At the r2SCAN meta-GGA level, a Zn atom (with a share of the trapped electrons; neighbours O at 1.93, 2.08 and 2.13 Å; nearest metal Zn at 2.46 Å; 1.64 Å from the defect) at an O vacancy with one H 2.7 Å away (charge -1; as H on metal; the missing O was bonded to 1 In and 3 Zn; the metals nearest to the vacant site are Zn at 1.6 Å, Zn at 1.8 Å, In at 2.0 Å, Zn at 2.2 Å and Zn at 3.1 Å) in amorphous In-Ga-Zn oxide (In:Ga:Zn = 5:1:6) (remark: a learned potential made the glass; it may ionize in a larger cell; metals trap two of the electrons, and in HSE06 such forms are almost never as stable as charge +1) shows an increase in s-electron count within the atomic sphere relative to the same atom without the defect of 0.10.
At the r²SCAN+rVV10 level, the band of the Al-C stretch of CH3 bonded to Al (one mode per cell) at the reacting site after the step AlMe2(OiPr) → AlMe(OiPr)* + Me* on clean (0001) surface of ruthenium (1.0 nm² per periodic cell) (remark: not checked against measurements; the product may have lower forms) shows an absolute IR intensity A per cell (E-field perpendicular to the surface) of 9.9 km/mol.
According to ωB97X-D3(BJ), gaseous Ge(CH3)4 has a molecular dipole moment of 0.00 D.
According to r²SCAN+rVV10, the band of the rock of AsH2 bonded to Ge (one mode per cell) at the reacting site after the step AsH3(g) → AsH2* + H* (at neighbouring atoms of two dimers in one row (bare Ge and bare Ge)) on clean, 2×1-reconstructed (001) face of silicon (2.4 nm² per periodic cell) (remark: not checked against measurements; the product may have lower forms) has an absolute IR intensity A per cell (E-field perpendicular to the surface) of 2.6 km/mol.
At the HSE06 hybrid DFT level, interstitial O near the interface of HfO2 on Si(001) (0.9 Å into the Si from interface 2, the lower (001) face of Si against HfO2, bonded to 2 Si at charge 0, bonded to 2 Si at charge -2, Fermi level at the VBM of Si, against O2 molecules) (remark: one site in one model; not checked against measurements) shows a ΔE_f, charge state 0 of -3.48 eV.
According to PBEsol on r²SCAN+rVV10 geometries, an isolated slab with 5 metal-atom layers built from bulk antipolar Pbca Hf0.5Zr0.5O2 in the (211) orientation (indexing basis (a, b, c) = (10.0, 5.2, 5.1) Å, interleaved Hf and Zr planes, ε_∥ = -3% (biaxial), both faces bare) (remark: not checked against measurements) has a specific surface energy (mean of both faces, relative to the equally strained crystal) of 1.1 J m-2, a total energy referenced to the zero-strain bulk monoclinic phase (space group P21/c) of 399.5 meV per cation, a total energy of the uncleaved crystal at matching strain relative to that of undeformed monoclinic bulk (space group P21/c) of 116.7 meV per cation and a magnitude of the vacuum-level step across the film of 0.61 eV.
At the r2SCAN meta-GGA level, an In–B defect pair (In_Ga–B_Ga) in hexagonal GaN (most stable configuration of each charge state) (remark: not checked against measurements) shows a relaxation volume in charge state 0 of -5.9 Å³, a slope of the defect formation energy versus biaxial strain in the (001) plane (tensile positive) for charge state 0 of 104 meV/%, a rate of change of the formation energy with uniaxial-stress tensile strain along [100], q = 0, lowest value over orientations of 25 meV/% and a maximum ∂E_form/∂ε over orientations, uniaxial tension along [100] with lateral relaxation, charge state 0 of 42 meV/%.
According to r2SCAN meta-GGA, a Zn–Mo defect pair (Zn_In–Mo_In) in c-In2O3 (defect charge +2, In site with CN = 6, host d(In–O) = 2.13–2.23 Å) (remark: such values missed their lab check) has an O 1s initial-state CLS (binding-energy scale, perfect-crystal reference) of one atom at a distance of 1.4 Å from the defect centre of 1.93 eV, an O 1s initial-state CLS (binding-energy scale, perfect-crystal reference) of one atom at a distance of 1.6 Å from the defect centre of 1.03 eV, an O 1s initial-state CLS (binding-energy scale, perfect-crystal reference) of one atom at a distance of 2.5 Å from the defect centre of 1.73 eV, an O 1s initial-state CLS (binding-energy scale, perfect-crystal reference) of one atom at a distance of 2.6 Å from the defect centre of 0.58 eV, an O 1s initial-state CLS (binding-energy scale, perfect-crystal reference) of one atom at a distance of 2.7 Å from the defect centre of 0.60 eV and an O 1s initial-state CLS (binding-energy scale, perfect-crystal reference) of one atom at a distance of 2.9 Å from the defect centre of 0.61 eV.
At the r²SCAN+rVV10 level, N_1 on Ir(110) (remark: not checked against measurements; the program warned about an electronic state; the slab's magnetism may be an artefact) shows an adatom binding energy relative to the free atom (negative = bound) of -5.525 eV.
According to HISS + transition-state theory with r²SCAN prefactors, a doubly H-occupied O vacancy in amorphous gallium zinc oxide (Ga/Zn = 1/1) (averaged over sites) (remark: a learned potential made the glass; not checked against measurements) has a lg of the lowest-barrier 2 metal–H → metal–H + hydroxyl rate in s⁻¹, 0 charge state, 100 °C of -8.3, a lg of the lowest-barrier 2 metal–H → metal–H + hydroxyl rate in s⁻¹, 0 charge state, 250 °C of -2.2 and a lg of the lowest-barrier 2 metal–H → metal–H + hydroxyl rate in s⁻¹, 0 charge state, 400 °C of 1.2.
At the LAK with a full core hole on r²SCAN geometries level, the O atom (of those within 4 Å) whose 1s level changes most at an O vacancy (charge 0) in amorphous Ga-Zn oxide (Ga:Zn = 2:1) (remark: such values missed their lab check; a learned potential made the glass; some sites include a lasting rearrangement of the glass) shows a variability (1 SD) of the shift in the intensity-weighted mean energy of the O K-edge absorption across 32 sites of 0.17 eV, a defect-induced shift of the O K-edge XANES centroid for the same atom (mean of the 11 sites with 2 Ga + 1 Zn coordination) of 0.11 eV, a site-matched ΔE_c of the O K edge relative to the pristine host, averaged over 13 sites bonded to 3 Ga of 0.02 eV and a defect-induced shift of the O K-edge XANES centroid for the same atom (mean of the 3 sites with 1 Ga + 3 Zn coordination) of -0.21 eV.
According to harmonic transition-state theory on optB88-vdW//rev-vdW-DF2, the reaction Si2H6* + Cl* → SiH3SiH2* + HCl* on Si-terminated TiSi(210) (axes b < c < a) (remark: the same calculation in rev-vdW-DF2 missed its lab check on barriers; only an estimate, as no saddle converged) has a log10 of the reverse rate constant in s⁻¹ at 300 °C, per site at unit coverages of 10.2.
According to PBEsol on HSE06 geometries, B on Ga's site next to Ga on As's site in zinc-blende GaAs (F-43m) (charge +1, spin 1/2, about Cs symmetry, nucleus: As with 1 B at 2.14 Å and 3 Ga at 2.47 to 2.49 Å, 3.47 Å from the atom with the most spin, mean of 2 alike) (remark: probably depends on the cell's size) has an eQV_zz/h at the ⁷⁵As nucleus of 19.0 MHz and a Voronoi spin population of the atom of 0.010 electrons.
According to HSE06 hybrid DFT, an added N atom (bonded to 1 N at 1.25 Å and 2 Ga at 1.88 to 1.92 Å; 1.1 Å into the amorphous InGa3Zn2O8 from the interface) at an O vacancy with 2 N in place of 2 O beside it (charge +6; 0.5 Å into the amorphous InGa3Zn2O8 from the interface) in a stack of amorphous HfO2 on amorphous InGa3Zn2O8 (remark: one small model of the interface; includes a wider rearrangement of the stack; an unsure alignment; atoms move off their sites; the defect has rebonded away from its first site) has an IAO partial charge on N in the ground state of -0.44 e.
According to rev-vdW-DF2 on r²SCAN+rVV10 geometries, the reaction Si-OH + CH3OH → Si-OCH3 + H2O of one molecule with one Si-OH bond in OH-containing amorphous SiO2 (OH/Si molar ratio 1/6, cell composition Si36O75H6) (averaged over 3 representative bonds) (remark: the same calculation in r2SCAN+rVV10 missed its lab check on reaction energies; the glass is a bond-switching model) has an E(reacted glass) + E(gas-phase by-product) − E(pristine glass) − E(gas-phase reactant) of 0.14 eV.
At the r2SCAN meta-GGA level, cleavage fracture on (100) planes in sodium chloride (NaCl) (Fm-3m, no. 225) (cleaved between atomic layers 2.80 Å apart, each surface terminated by both Na and Cl) shows a normal traction T_n at rigid opening δ = 0.39 Å of 3.23 GPa, a normal traction T_n at rigid opening δ = 0.45 Å of 3.17 GPa and a normal traction T_n at rigid opening δ = 0.8 Å of 2.62 GPa.
At the r²SCAN+rVV10 level, an F atom (bonded to C, and to Hf of the surface) of intact adsorbed CF2 on hydroxylated (-111) surface of monoclinic HfO2 with 2.3 terminal and 2.3 bridging OH groups per nm² (coverage 0.76 × 10¹⁴ cm⁻²) (remark: at best metastable, as a reacted form is lower; a bond of the surface opens) shows a bonded F–C distance of 1.43 Å, an adsorbate–surface F–Hf bond length of 2.61 Å and a vertical offset Δz from the highest non-H atom of the pre-adsorption surface of 0.6 Å.
At the HSE06 hybrid DFT level, an Y–C defect pair (Y_Al–C_Al) in alpha-Al2O3 (R-3c, no. 167) (charge 0, spin 1/2, about C1 symmetry, nucleus: O with 1 C at 1.38 Å and 3 Al at 1.95 to 2.18 Å, 1.38 Å from the atom with the most spin) shows a ¹⁷O A_iso of -14.0 MHz, an anisotropic ¹⁷O hyperfine coupling constant b (A∥ = a + 2b) of -13.4 MHz, a ¹⁷O nuclear quadrupole coupling e²Qq/h of -8.85 MHz, a η_Q of 0.23, a Voronoi spin population of the atom of 0.066 electrons and a s contribution to the site's PAW-sphere spin magnetisation of 0.002 electrons.
According to ωB97M-V//ωB97X-D3(BJ), RuH2(PF3)3 + N2O → RuH2(O)(PF3)3 + N2 (O transfer, gas phase) (remark: this method missed its lab check on activation energies; a far lower saddle may exist) has an enthalpy of the activated complex at 298 K relative to the separated-reactant asymptote (triplet route, elementary step 2 of 2) of 126.5 kJ/mol.
At the optB88-vdW//rev-vdW-DF2 level, CH3 adsorbed on a silicon-terminated NbSi2(10-12) slab precovered with 9.1 chlorine atoms per nm² (slab cell with a surface area of 1.53 nm²) (remark: the same calculation in rev-vdW-DF2 missed its lab check on clean surfaces; the surface itself rearranges; the layer rearranges into a higher form than its reference, and a lower one may exist; the layer has a lower arrangement that the search missed; the search may have missed a lower arrangement of the layer; may include a further rebuilding of the surface) shows an E_ads (negative if bound) of -2.12 eV and a shift in adsorption energy vs. the clean surface (positive if weaker) of 0.36 eV.
According to HSE06-D3(BJ)//r²SCAN+rVV10 with a ωB97M-V cluster correction, the etch step (*O)2SiF2 + HF(g) + HF(g) → (*O)SiF3 + *OH + HF(g) (HF breaking the Si-O back bond, with a second HF as the proton's relay; once the site has reacted with 1 HF) on a-SiO2 with a free-OH surface coverage of 1.4 groups/nm² (site: Si, initial bonds: F 1.58 Å, F 1.58 Å, O 1.59 Å, O 1.61 Å, bond broken: 1.59 Å, cell area: 1.45 nm²) (remark: not checked against measurements; one patch of a glass that a learned potential made; one site of one small amorphous model; the surface is metastable, as it has a lower form) has an E(slab with both reactants co-adsorbed) − E(slab) − ΣE(isolated molecules) of -0.93 eV.
According to PBEsol on HSE06 geometries, a Co atom occupying a Hf lattice site (Co_Hf) in HfO4Si (I41/amd, no. 141) (charge -3, spin 1, about C2v symmetry, nucleus: Si with 4 O at 1.59 to 1.64 Å, 3.77 Å from the atom with the most spin, mean of 2 alike) has a Voronoi spin population of the atom of 0.000 electrons.
According to HISS, a •N≡Ga2Al dangling bond with an added H, near the interface of Si3N4 on polar-face Al0.25Ga0.75N (1.1 Å into the Al0.25Ga0.75N from its (000-1) nitrogen-face interface with Si3N4 (interface 2)) (remark: one site in one model; a lower structure may be missing; not checked against measurements) has a reaction energy ΔE of passivation by atom exchange with H2 molecules, for a Fermi level in the middle of the Al0.25Ga0.75N band gap (ΔE < 0 if exothermic) of -2.33 eV.
According to RPBE//rev-vdW-DF2, the reaction CCCC(CF)O* → CCCC(C)O* + F* on Al/Cu-terminated θ-CuAl2(101) (remark: the surface itself rearranges; the barrier may be far too high, as the top wasn't joined to the reactant; no saddle, as the path falls straight to the products) has a peak energy of the proposed reaction pathway with respect to the adsorbed reactant of 0.67 eV.